Simulation summary

Compound & Space group & Case & Functional & Remark & Result \\
\hline
ordered PtS1.5Se0.5 & - & sheet & DFT-HSE06 & - & theoretical largest E_g near the Fermi energy 2.403 eV; theoretical electronic gap between occupied and empty levels 2.403 eV \\
KSrCaBiO5 & Imm2, no. 44 & - & DFT-PBEsol & - & E_form -1.99 eV/atom \\
Bi5Sb7 & - & (010) film, thickness ≈ 13 Å, indexed as {11-20} in the underlying hexagonal cell, Sn substituted for the outermost Sb & DFT-r2SCAN & - & theoretical energy band gap 0.00 eV \\
MgNi4O8 & R-3m & - & ωB97X & not the ground state & theoretical largest E_g near the Fermi energy 6.742 eV; theoretical electronic gap between occupied and empty levels 6.742 eV; largest local magnetic moment (spin contribution) 1.711 Bohr magnetons \\
Pd5Au2Cu & Pbam & neutral Pd vacancy (site 1 of 3), 32-atom cell & DFT-PBEsol & - & mean density of states in a window of roughly ±0.4 eV centred on E_F 1.121 states/eV per atom \\
HfIrCuAl & F-43m, no. 216 & (110) surface plane, 11.0 Å thick film & DFT-r2SCAN & - & mean nearest-neighbor separation 2.632 Å; vertical distance between the film's topmost and bottommost nuclei 9.042 Å; shortest interatomic distance 2.550 Å \\
TiPtAu & I4mm, no. 107 & (110) surface plane, 4.7 Å thick film & DFT-HSE06 & doubtful: it includes the strain energy of another functional's geometry & γ_surf 1.53 J m-2 \\
LuSc5IrO12 & P1 & - & DFT-r2SCAN & - & polycrystalline transverse sound velocity 3.635 km/s; θ_D from the mean sound velocity 534.9 K \\
La5Si2Te & Fmmm, no. 69 & neutral vacant lanthanum site (3-fold site), supercell size: 32 atoms, reference: pure elements & vdW-DF-cx & doubtful: it includes the strain energy of another functional's geometry & defect formation energy 1.83 eV \\
Mg4YCu2 & R-3m, no. 166 & (10-11) surface plane, 4.1 Å thick film & DFT-PBEsol & - & γ_surf 1.05 J m-2 \\
Rh2WO6 & P42/mnm, no. 136 & - & DFT-r2SCAN & - & lattice parameter a 4.619 Å; unit-cell edge length c 9.094 Å \\
Ag2Al & C2/m, no. 12 & (100) surface plane, 14.8 Å thick film & DFT-PBEsol & - & work function Φ 4.26 eV \\